DFT results

We ran PET-OMAD-S (machine-learned potential) on the (11-20) surface of MgHg3SeTe3 (R3m) (6.8 Å film) and found that its surface formation energy is 0.22 J m⁻².

When a silver-for-tungsten substitution in AlO4W (Cmmm) (on 1 of 4 sublattice sites) is calculated with DFT-r2SCAN, the length of lattice vector a is 6.352 Å, the b-axis length is 6.661 Å, the cell parameter along the c axis is 2.939 Å, the avg. dopant–NN distance (6 neighbors) is 2.201 Å and the lattice volume change on a per-atom basis is 4.299 %.